Calculated properties

Within DFT (LDA), MnGaSi (space group I4/mmm) ((001) plane strained biaxially by +2%) is found to have a volume of 13.1 Å³ per atom.